Calculated properties

Q: What does a mean-field microkinetic model on rev-vdW-DF2 (worse than guessing on published processes) give for thermal ALD, film: Mo5Si3, starting surface: Mo5Si3(110), Si-terminated, pulse sequence: MoI4, SiH4 (doses: 10 Pa for 2 s then 100 Pa for 10 s, with 5 s purges) (remark: this model missed its lab check; growth from the precursor alone may be false; some by-products' volatility is assumed; no growth of Mo5Si3; that may be false, as this functional puts deposition too far uphill)?
A: The net number of Mo atoms deposited per unit area per cycle at 100 °C is 0.00 atoms/nm², the net number of Si atoms deposited per unit area per cycle at 100 °C is 0.00 atoms/nm², the net number of Mo atoms deposited per unit area per cycle at 200 °C is 0.00 atoms/nm², the net number of Si atoms deposited per unit area per cycle at 200 °C is 0.00 atoms/nm², the net number of Mo atoms deposited per unit area per cycle at 300 °C is 0.00 atoms/nm² and the net number of Si atoms deposited per unit area per cycle at 300 °C is 0.00 atoms/nm².

Task: estimate the result of a mean-field microkinetic model on RPBE//rev-vdW-DF2 (worse than guessing on published processes) for thermal ALD of MoSi2 on Mo/Si-terminated tetragonal MoSi2(110) from Mo((CH3)3CN)2(N(CH3)2)2, then SiH3N(CH3)2 (doses: 10 Pa for 2 s then 100 Pa for 10 s, with 5 s purges) (remark: this model missed its lab check; growth from the precursor alone may be false; the model has no sink for the precursor's carbon, so any that stays limits growth; saturation is unsure, as dense layers rebuild the surface; no growth of MoSi2; that may be false, as this functional puts deposition too far uphill).
Answer: net number of Mo atoms deposited per unit area per cycle at 100 °C 0.00 atoms/nm², net number of Si atoms deposited per unit area per cycle at 100 °C 0.00 atoms/nm², net number of Mo atoms deposited per unit area per cycle at 300 °C 0.00 atoms/nm², net number of Si atoms deposited per unit area per cycle at 300 °C 0.00 atoms/nm², net number of Mo atoms deposited per unit area per cycle at 400 °C 0.00 atoms/nm² and net number of Si atoms deposited per unit area per cycle at 400 °C 0.00 atoms/nm²

Q: What does a mean-field microkinetic model on rev-vdW-DF2 (worse than guessing on published processes) give for thermal atomic layer deposition of Mo2N from MoO2Cl2 followed by NH3 and then H2 on the Mo/N-terminated (001) surface of β-Mo2N (doses: 10 Pa for 2 s then 100 Pa for 10 s then 100 Pa for 10 s, with 5 s purges) (remark: this model missed its lab check; the model lacks some of a nitride's states, so a lack of growth may be false; saturation is unsure, as dense layers rebuild the surface; no growth of Mo2N; that may be false, as this functional puts deposition too far uphill)?
A: The net number of Mo atoms deposited per unit area per cycle at 100 °C is 0.00 atoms/nm², the net number of N atoms deposited per unit area per cycle at 100 °C is 0.00 atoms/nm², the net number of Mo atoms deposited per unit area per cycle at 200 °C is 0.00 atoms/nm² and the net number of N atoms deposited per unit area per cycle at 200 °C is 0.00 atoms/nm².

Q: What does a mean-field microkinetic model on RPBE//rev-vdW-DF2 (worse than guessing on published processes) give for thermal atomic layer deposition of Mo on Mo(110) using Mo(C6H6)2, O2 and H2, pulsed in that order (doses: 10 Pa for 2 s then 100 Pa for 10 s then 100 Pa for 10 s, with 5 s purges) (remark: this model missed its lab check; the model has no sink for the precursor's carbon, so any that stays limits growth; saturation is unsure, as dense layers rebuild the surface; self-limited growth; the precursor alone deposits more if its residues can form a compound)?
A: The net number of Mo atoms deposited per unit area per cycle at 300 °C is 28 atoms/nm² and the net number of Mo atoms deposited per unit area per cycle at 400 °C is 28 atoms/nm².

Q: What does a mean-field microkinetic model on RPBE//rev-vdW-DF2 (worse than guessing on published processes) give for thermal ALD of Mo3Si from MoH2Cp2 first and SiH3CH3 second, on an Si-terminated Mo3Si(110) surface (doses: 10 Pa for 2 s then 100 Pa for 10 s, with 5 s purges) (remark: this model missed its lab check; growth from the precursor alone may be false; the model has no sink for the precursor's carbon, so any that stays limits growth; no growth of Mo3Si, with solid C favoured; that may be false, as this functional puts deposition too far uphill)?
A: The net number of Mo atoms deposited per unit area per cycle at 200 °C is 0.00 atoms/nm² and the net number of Si atoms deposited per unit area per cycle at 200 °C is 0.00 atoms/nm².